Simulation summary

Task: estimate the GGA-PBEsol result for TaNbWSi6 in Fmm2.
Answer: intrinsic resistivity at 300 K 12.4 micro-ohm cm

Q: What does GFN1-xTB (tight binding) give for rhombohedral Ga3BP4 in R3m, #160 (+1% uniaxial deformation along [0001])?
A: The strain energy is 0.940 meV per atom and the stress along the uniaxial loading direction (positive for tension) is 1.516 GPa.

Task: estimate the PET-MAD-S 1.6 (machine-learned potential) result for monoclinic Sn2SiGe5 in Cm, #8.
Answer: atomic volume 25.3 Å³/atom

Q: What does HLE16 give for orthorhombic Mg2GeO4 in Imma, #74 (remark: doubtful)?
A: The reciprocal of the direction-averaged inverse hole effective mass is 4.018 m0.

Task: estimate the LDA result for monoclinic Au2AsPO8 in C2, #5 (remark: doubtful).
Answer: reciprocal of the direction-averaged inverse hole effective mass 2.716 m0

Q: What does optB86b-vdW give for VFeSb in P63/mmc (+1.5% uniaxial strain along [1-100])?
A: The computed bandgap energy is 0.00 eV.

Task: estimate the EAM (force field) result for tetragonal Pd3Pt2 in I4/mmm, #139.
Answer: bulk modulus 253 GPa

Q: What does revTPSS give for orthorhombic GaY3Se2 in Immm, #71 ((001) plane strained biaxially by -1%)?
A: The computed bandgap energy is 0.00 eV.

Q: What does r²SCAN give for tetragonal Mn3Nb2Ta in P4/mmm, #123?
A: The unit-cell edge length a is 3.049 Å, the lattice parameter c is 9.145 Å, the D_calc is 10.38 g/cc and the mean nearest-neighbour distance is 2.640 Å.

Q: What does r²SCAN give for rhombohedral Cu5W in R32, #155 (remark: without LO-TO splitting)?
A: The maximum zone-center phonon frequency (no LO-TO splitting) is 237 1/cm.

Task: estimate the GGA-PBEsol result for Mg2Si in Fm-3m (at 6 GPa).
Answer: lowest zone-center optical phonon frequency (negative if imaginary) 290.1 1/cm

Task: estimate the GGA-PBEsol result for monoclinic HgSb2S2Cl2 in C2/m, #12 (remark: doubtful).
Answer: mean high-frequency relative permittivity 9.249 and static refractive index n(0) averaged over directions 3.041

Task: estimate the GGA-PBEsol result for TaAs in P-62m.
Answer: electronic DOS in a window of about ±0.2 eV centered on the Fermi energy 0.439 states/eV per atom

Task: estimate the r²SCAN result for tetragonal Ga3Ni2V in P4/mmm, #123.
Answer: unit-cell edge length a 2.722 Å, lattice parameter c 10.15 Å, D_calc 8.337 g/cc, mean nearest-neighbour distance 2.530 Å and average nearest-neighbor distance around Ga (CN = 13) 2.661 Å

Task: estimate the GW (G0W0@PBE) result for trigonal GaIn2P3 in P3m1, #156 (biaxially strained by -2.25% in the (0001) plane, cell otherwise fixed).
Answer: computed bandgap energy 1.33 eV

Q: What does AM05 give for Mg3RhAg2 in P4/mmm?
A: The electronic DOS in a window of about ±0.2 eV centered on the Fermi energy is 0.300 states/eV per atom.

Q: What does HSEsol give for TaRuAl in Imma?
A: The lowest zone-center optical phonon frequency (negative if imaginary) is -116.3 1/cm.

Task: estimate the rVV10 result for hexagonal LaFI2 in P6_3/mmc, #194 (remark: without LO-TO splitting).
Answer: maximum zone-center phonon frequency (no LO-TO splitting) 262 1/cm

Q: What does PET-MAD-S 1.6 (machine-learned potential) give for tetragonal Nb3Ta2HfC6 in P4mm, #99?
A: The atomic volume is 11.4 Å³/atom.

Task: estimate the v2-sregTM result for alpha-Sn in Fd-3m, #227 (-2% uniaxial deformation along [110]).
Answer: electronic DOS in a window of about ±0.2 eV centered on the Fermi energy 0.041 states/eV per atom

Task: estimate the TM result for cubic ZnPtHfMg in F-43m, #216 ((001) plane strained biaxially by +0.75%).
Answer: electronic DOS in a window of about ±0.2 eV centered on the Fermi energy 0.441 states/eV per atom, average Fermi velocity 4.225 10⁵ m/s, strain energy 0.636 meV per atom and mean in-plane stress (negative in compression) 0.939 GPa

Task: estimate the HSE12 result for CdSnAsSb in R3m (+3% uniaxial strain along [0001]).
Answer: strain energy 5.694 meV per atom and stress along the uniaxial loading direction (positive for tension) 1.846 GPa

Task: estimate the HSE06 result for tetragonal ZnFeMn2 in P4/mmm, #123 (remark: doubtful: it relaxed to a cell whose proportions differ from the given one's by over 8%).
Answer: C13 79.50 GPa, C33 138.8 GPa, C44 86.37 GPa, largest local spin magnetic moment μ_spin 4.134 Bohr magnetons, Poisson's ratio (Voigt–Reuss–Hill average) 0.240 and polycrystalline longitudinal sound velocity 4.990 km s⁻¹

Q: What does r²SCAN give for Ta2TiC3 in P4/nmm?
A: The intrinsic resistivity at 300 K is 21.0 micro-ohm cm.